First-principles data

Formula, Symmetry, Method, Computed lowest direct band-to-band transition energy minus band gap in DD-RSH-CAM [eV]
Al2S3, Pnma, DD-RSH-CAM, 0.20
w-AlN, -, DD-RSH-CAM, 0.00
ZnGe4Te5, P3m1, DD-RSH-CAM with spin-orbit coupling, 0.14
Cu4MoO5, I-4, DD-RSH-CAM with spin-orbit coupling, 0.00
AlBN₂, P2, DD-RSH-CAM, 0.30
cubic YOF, F4̄3m, DD-RSH-CAM with spin-orbit coupling, 0.05
Cs₃AgAl₄O₈, P1̄, DD-RSH-CAM with spin-orbit coupling, 0.09
clinopyroxene CaMgSi₂O₆, -, DD-RSH-CAM, 0.00
BaTeF6, P21, DD-RSH-CAM with spin-orbit coupling, 0.07
InS, Pbca, DD-RSH-CAM with spin-orbit coupling, 0.14
MgBe₃Se₄, P4̄3m, DD-RSH-CAM with spin-orbit coupling, 0.00
WSi₂N₄, P6₃/mmc, DD-RSH-CAM with spin-orbit coupling, 0.10
NaCuAl2Te4, C2/m, DD-RSH-CAM with spin-orbit coupling, 0.00
BeAlF₅, C2/c, DD-RSH-CAM, 0.04